Simulation summary

| Formula | Symmetry | Case | observed | Functional | Remark | Conduction band minimum below the vacuum level [eV] |
|---|---|---|---|---|---|---|
| InGa2AlP4 | P3m1, trigonal | (11-20) face, slab thickness = 3.9 Å | - | hybrid DFT (HSE06) | - | 3.5 |
| BeSnSb2 | - | (110) film, about 11 Å thick (on the ordered crystal's own axes) | - | HISS | - | 4.6 |
| Fr4RbBr5 | Immm | (010) surface, 10.9 Å film | - | r²SCAN+rVV10 | - | 1.4 |
| Si4C3Ge | Pmc2_1, orthorhombic | (110) face, slab thickness = 8.6 Å | - | PBEsol+D3(BJ) | - | 4.2 |
| MgPb2SnSe4 | C2/m | (010) surface, 8.3 Å film | - | DFT (PBEsol) | - | 3.7 |
| Sr2AsCl | R-3m, rhombohedral | (11-20) face, slab thickness = 6.7 Å | - | hybrid DFT (HSE06) | - | 2.7 |
| ordered AlAs0.25Sb0.75 | P3m1, trigonal | (11-20) face, slab thickness = 4.3 Å | - | DFT (PBEsol) | - | 3.8 |
| InAl2P2As | - | film, in (100) orientation,, thickness: approx. 8 Å, indexing: ordered cell, substitution: N for outermost As | - | sX-LDA | - | 4.9 |
| tetragonal rutile SnO2 | - | (101) face, slab thickness = 13.3 Å | SnO2 (rutile, P42/mnm): electron affinity = 4.5 eV (approximate, from conduction band minimum versus vacuum) | r²SCAN+SOC | - | 6.1 |
| KRhSe2 | R-3m, rhombohedral | (11-20) face, slab thickness = 9.6 Å | - | revTPSS | - | 3.4 |
| CuTa2O6 | P-1, triclinic | (100) face, slab thickness = 3.6 Å | - | hybrid DFT (HSE06) | not the ground state | 4.1 |
| orthorhombic YVO3 | - | (100) face, slab thickness = 8.4 Å | - | hybrid DFT (HSE06) | - | 2.3 |
| SnZnS2 | - | Cu dopant on a Zn site (Cu_Zn) in a sheet, substitution level 1/8 | - | AM05 | doubtful | 5.5 |
| NiO2 | - | ultrathin sheet | - | hybrid DFT (HSE06) | - | 6.6 |
| CaLaAsSe | R3m | (11-20) surface, 12.8 Å film | - | BEEF-vdW | - | 3.3 |
| AgCl | R3m, rhombohedral | (11-20) face, slab thickness = 6.3 Å | AgCl (Fm-3m): electron affinity = 3 eV | DFT (r2SCAN) | - | 4.4 |